bare (100) face of TiN, reaction [CHO2]* + Mo(CO)6 → [CHO2]Mo(CO)5* + CO at a full inhibitor layer of HCOOH (bound by HCOOH → CHO2* + ½ H2; 5.6 per nm²), supercell area 1.78 nm², p_gas = 10 Pa
functional: transition-state theory on r2SCAN+rVV10
remark: not checked against measurements; from a constrained structure, not a true saddle; with estimated vibrations
log10 of the rate constant of the reverse reaction in s⁻¹ at 250 °C: 6.3
base-10 logarithm of the reactive sticking coefficient, 250 °C: -20.1

amorphous HfO₂ surface bearing 6.7 OH groups per nm², reaction Hf(NMe2)4 → HfC8H24N4(H)* (in which the surface's O-H bond parts, with what it took from the surface in brackets; Hf(NMe2)4 = tetrakis(dimethylamido)hafnium) at a full inhibitor layer of isopropanol (bound by iPrOH + OH* → C3H7O* + H2O; 5.0 per nm²), supercell area 1.19 nm², p_gas = 10 Pa
functional: transition-state theory on rev-vdW-DF2//r2SCAN+rVV10
remark: not checked against measurements; a product has no bond to the surface, and might desorb; one patch of a glass that a learned potential made; with estimated vibrations
log10 of the rate constant of the reverse reaction in s⁻¹ at 250 °C: 7.4

clean (110) surface of tungsten, reaction MoO2Cl2 → MoOCl2* + O* at a full inhibitor layer of aniline (bound by aniline → C6H6N* + ½ H2; 2.7 per nm²), supercell area 1.48 nm², p_gas = 10 Pa
functional: transition-state theory on r2SCAN+rVV10
remark: not checked against measurements; a higher saddle may lie on the way; from a constrained structure, not a true saddle; other bonds change too; with estimated vibrations
log10 of the rate constant of the reverse reaction in s⁻¹ at 400 °C: 10.8
log₁₀ of the forward reaction rate per surface site (s⁻¹) at 400 °C, back reaction ignored: 4.2

β-Si₃N₄(0001) slab with surface densities of 6.0 nm⁻² for Cl and 6.0 nm⁻² for NH, reaction HfCl4 → HfCl4 (which only trades Cl with the surface, and is left with no bond to it), supercell area 1.50 nm², p_gas = 10 Pa
functional: transition-state theory on HSE06-D3(BJ)//r2SCAN+rVV10
remark: r2SCAN+rVV10 missed its lab check on sticking probabilities; a product has no bond to the surface, and might desorb
log10 of the rate constant of the reverse reaction in s⁻¹ at 250 °C: -4.4

disordered RuO₂ on Ru(0001) with an OH density of 3.8 nm⁻² (ruthenium native-oxide model), reaction O-H* + HfCpCl3 → O-HfCl3* + CpH (HfCpCl3 = trichloro(cyclopentadienyl)hafnium), supercell area 1.57 nm², p_gas = 10 Pa
functional: transition-state theory on optB88-vdW//r2SCAN+rVV10
remark: r2SCAN+rVV10 missed its lab check on sticking probabilities; a structure isn't fully relaxed; its electronic state is in doubt; one patch of a glass that a learned potential made
log10 of the rate constant of the reverse reaction in s⁻¹ at 250 °C: 8.3
base-10 logarithm of the reactive sticking coefficient, 250 °C: 0.0

bare Cu(111), reaction CCTBA → Co2(CO)5(C6H10)* + CO* (CCTBA = dicobalt hexacarbonyl tert-butylacetylene) at a full inhibitor layer of aniline (bound by aniline → C6H6N* + ½ H2; 5.4 per nm²), 1.48 nm² cell, gas at 10 Pa
functional: transition-state theory on rev-vdW-DF2//r2SCAN+rVV10
remark: not checked against measurements; a product has no bond to the surface, and might desorb; a structure isn't fully relaxed; a surface atom is drawn up, over an unknown barrier; from a constrained structure, not a true saddle; its electronic state is in doubt; with estimated vibrations
log10 of the rate constant of the reverse reaction in s⁻¹ at 250 °C: 11.2

amorphous Al2O3 with 7.2 OH per nm², reaction C8H11O3Si* + H2 → C8H12O3Si + H* at a full inhibitor layer of trimethoxy(phenyl)silane (bound by SiPh(OMe)3 + H* → SiC8H11O2* + CH4O; 1.8 per nm²), 1.11 nm² cell, gas at 10 Pa
functional: transition-state theory on HSE06-D3(BJ)//r2SCAN+rVV10
remark: r2SCAN+rVV10 missed its lab check on layers' densities and losses; crowded by its periodic images; one patch of a glass that a learned potential made; other bonds change too; the slab has a lower form; with estimated vibrations
log10 of the rate constant of the reverse reaction in s⁻¹ at 250 °C: 9.4

clean NiSi(010) (Pnma setting, b the shortest axis), reaction [C4H9S]* + MoCl5 → Cl* + [C4H9S]MoCl4 at a full inhibitor layer of butanethiol (bound by BuSH → C4H9S* + H*; 4.4 per nm²), supercell area 1.13 nm², p_gas = 10 Pa
functional: transition-state theory on optB88-vdW//r2SCAN+rVV10
remark: not checked against measurements; each molecule is taken to wait as the bound ion; from a constrained structure, not a true saddle; other bonds change too; the products lie above the transition state; the slab has a lower form; with estimated vibrations
log10 of the rate constant of the reverse reaction in s⁻¹ at 400 °C: 5.0

bare Ru(0001), reaction Ru(tmm)(CO)3 → Ru(tmm)(CO)2* + CO* (Ru(tmm)(CO)3 = tricarbonyl(trimethylenemethane)ruthenium) at a full inhibitor layer of dichlorodimethylsilane (bound by SiMe2Cl2 → SiC2H5Cl2* + ½ H2; 2.5 per nm²), less one molecule per cell,, 1.57 nm² cell, gas at 10 Pa
functional: transition-state theory on optB88-vdW//r2SCAN+rVV10
remark: not checked against measurements; the inhibitors move aside, over an unknown barrier; with estimated vibrations
log10 of the rate constant of the reverse reaction in s⁻¹ at 250 °C: 12.0
base-10 logarithm of the reactive sticking coefficient, 250 °C: 0.0

amorphous MoO3 with 4.1 OH per nm² (a model of molybdenum's native oxide), reaction O-H* + MoO2Cl2 → O-MoO2Cl* + HCl at a full inhibitor layer of pyridine (bound by pyridine → C5H4N* + H*; 2.0 per nm²), 1.46 nm² cell, gas at 10 Pa
functional: transition-state theory on r2SCAN+rVV10
remark: not checked against measurements; from a constrained structure, not a true saddle; one patch of a glass that a learned potential made; with estimated vibrations
log10 of the rate constant of the reverse reaction in s⁻¹ at 400 °C: 12.8
base-10 logarithm of the reactive sticking coefficient, 400 °C: -0.1

GaN(0001) with θ(OH) = 0.75 and θ(H₂O) = 0.25 per top-layer Ga atom, reaction O-H* + Ru(tmm)(CO)3 → O-Ru(CO)3(tmm·H)* (Ru(tmm)(CO)3 = tricarbonyl(trimethylenemethane)ruthenium), supercell area 1.05 nm², p_gas = 10 Pa
functional: transition-state theory on r2SCAN+rVV10
remark: this method missed its lab check on sticking probabilities; includes a surface proton's move; other bonds change too; the polar slab has an unscreened field; the slab has a lower form; with estimated vibrations
log10 of the rate constant of the reverse reaction in s⁻¹ at 250 °C: 5.7

hydroxylated monoclinic ZrO₂ (1̄11) surface with a bridging OH density of 4.5 nm⁻², reaction [C2H3O2]* + HfCl4 → Cl* + [C2H3O2]HfCl3* at a full inhibitor layer of acetic acid (bound by AcOH + OH* → C2H3O2* + H2O; 4.5 per nm²), less one molecule per cell,, supercell area 1.33 nm², p_gas = 10 Pa
functional: transition-state theory on ωB97M-V//r2SCAN+rVV10
remark: not checked against measurements; a higher saddle may lie on the way; an unconfirmed saddle; in the adsorbed product the ligand only bridges to the surface; with estimated vibrations
log10 of the rate constant of the reverse reaction in s⁻¹ at 250 °C: 7.7

clean (110) surface of molybdenum, reaction MoF6 → MoF4* + F* + F* at a full inhibitor layer of pyridine (bound by pyridine → C5H4N* + ½ H2; 4.6 per nm²), less one molecule per cell,, supercell area 1.54 nm², p_gas = 10 Pa
functional: transition-state theory on optB88-vdW//r2SCAN+rVV10
remark: not checked against measurements; an unconfirmed saddle; the inhibitors move aside, over an unknown barrier; with estimated vibrations
log10 of the rate constant of the reverse reaction in s⁻¹ at 400 °C: 7.8
log₁₀ of the forward reaction rate per surface site (s⁻¹) at 400 °C, back reaction ignored: 4.1

clean c-TaN(100), distorted, reaction MoO2(acac)2 → C10H13MoO6* + H* (by C-H scission, on the surface's metal atoms; MoO2(acac)2 = bis(acetylacetonato)dioxomolybdenum), supercell area 1.54 nm², p_gas = 10 Pa
functional: transition-state theory on optB88-vdW//r2SCAN+rVV10
remark: r2SCAN+rVV10 missed its lab check on sticking probabilities; crowded by its periodic images; its electronic state is in doubt; other bonds change too; the ideal slab's distortion is peculiar to this cell
log10 of the rate constant of the reverse reaction in s⁻¹ at 250 °C: 9.3

AlN(0001) with every outermost Al atom capped by NH₂ or NH₃ in a 3:1 ratio, after MoO₂Br₂ reacts at N-H* to give N-MoO₂Br* and HBr, reaction MoO2Br* + H2 → MoHO2* + HBr, supercell area 1.00 nm², p_gas = 10 Pa
functional: transition-state theory on HSE06-D3(BJ)//r2SCAN+rVV10
remark: not checked against measurements; an unconfirmed saddle; the adsorbed by-product has given its proton to another atom; the polar slab has an unscreened field; the precursor's own reaction is doubtful; with estimated vibrations
log10 of the rate constant of the reverse reaction in s⁻¹ at 250 °C: 11.1

hydroxylated (0001) surface of hexagonal La₂O₃ with 10.0 OH groups per nm², reaction Ru(tmm)(CO)3 → RuC7H6O3* (in which the surface's O-H bond parts; Ru(tmm)(CO)3 = tricarbonyl(trimethylenemethane)ruthenium) at a full inhibitor layer of aniline (bound by aniline + OH* → C6H6N* + H2O; 3.3 per nm²), less one molecule per cell,, supercell area 1.20 nm², p_gas = 10 Pa
functional: transition-state theory on rev-vdW-DF2//r2SCAN+rVV10
remark: not checked against measurements; other bonds change too; the slab has a lower form; the surface has many forms, and lower ones may exist; with estimated vibrations
log10 of the rate constant of the reverse reaction in s⁻¹ at 250 °C: 5.9